Calculated properties

HfPtS₄ (P2/m) (-2% biaxial strain in the (100) plane) was studied in PBE+D3(BJ), where its energy difference ΔE with respect to the unstrained lattice equals 7.917 meV/atom and its average of the two in-plane principal stresses (tension taken as positive) equals -3.120 GPa.

Within PBE+D3, AsF₅ (I4/m) (-1.6% biaxial strain in the (001) plane) (remark: doubtful: it relaxed to a cell whose proportions differ from the given one's by over 8%) is found to have an energy difference ΔE with respect to the unstrained lattice of 1.144 meV/atom and an average of the two in-plane principal stresses (tension taken as positive) of -1.010 GPa.

Within SevenNet-l3i5 (machine-learned potential), InGa2AlO6 (Cm) (+0.8% biaxial strain in the (001) plane) is found to have an energy difference ΔE with respect to the unstrained lattice of 1.080 meV/atom and an average of the two in-plane principal stresses (tension taken as positive) of 1.870 GPa.

Within optB88-vdW, WSTe (R3m) (+1% biaxial strain in the (0001) plane, other dimensions held) is found to have an energy difference ΔE with respect to the unstrained lattice of 2.954 meV/atom and an average of the two in-plane principal stresses (tension taken as positive) of 2.081 GPa.